First-principles data

| Formula | Space group | System | Theory | Remark | Result |
|---|---|---|---|---|---|
| m-hafnium oxide | - | Ta-on-Hf substitution neighboring N at an interstitial site, charge 0, on the O site with 3 Hf at 2.04 to 2.14 Å, atom: Ta with 7 O at 1.99 to 2.30 Å and 1 N at 2.04 Å, part of the defect | r2SCAN | - | ground-state partial charge on tantalum from Bader analysis 2.86 e |
| scission of Si3H8* into SiH3SiH2* and SiH3* on Si-terminated MoSi2 (112) in its tetragonal form, precovered with 9.7 CO per nm² | - | A = 1.24 nm² | r2SCAN+rVV10//rev-vdW-DF2 | the same calculation in rev-vdW-DF2 missed its lab check on clean surfaces' barriers; the surface itself rearranges; the layer rearranges into a lower form than its reference; the layer has a lower arrangement that the search missed; counts from the reactant's rearranged layer; may include a further rebuilding of the surface; only an estimate, as no saddle converged | activation energy from the adsorbed reactant 2.98 eV |
| activated complex in the gas-phase protolytic reaction Al(CH3)2Cl + CH3C(O)OH → Al(CH3C(O)O)(CH3)Cl + CH4 | - | singlet reaction channel | ωB97X-D3(BJ) | - | Al···C separation in the bond undergoing cleavage 2.08 Å; Mayer bond order of the breaking Al–C bond 0.70; H···O separation in the bond undergoing cleavage 1.21 Å; Mayer bond order of the breaking H–O bond 0.48; incipient Al–O bond distance 1.85 Å; MBO(Al···O) for the bond being formed 0.69 |
| hafnium carbide (HfC) | Fm-3m, cubic | Ni impurity, chemical potentials bounded by the elemental phases or spontaneous vacancy formation, competing compounds not considered | RPBE on r2SCAN geometries | the same calculation in r2SCAN missed its lab check | equilibrium E_a for C-vacancy-assisted diffusion from the ground-state site, Hf-rich 2.72 eV; equilibrium activation energy for diffusion by the C vacancy mechanism, relative to its most stable site (C-rich limit) 3.84 eV |